First-principles data

When an unsupported 8-cation-layer (001) slab cleaved from ferroelectric o-Hf<sub>0.5</sub>Zr<sub>0.5</sub>O<sub>2</sub> (Pca21) (c as the polar axis, Hf and Zr alternating plane by plane, 1 by 2 supercell of area 53 Å² with 1 O²⁻ shifted to its positive face from its negative face) is calculated with LDA on r²SCAN+rVV10 geometries (remark: not checked against measurements; rough, as the bare film leaves this phase), the ΔE per added surface charge pair vs. the bare slab (ΔE < 0 is favorable) is 2.716 eV.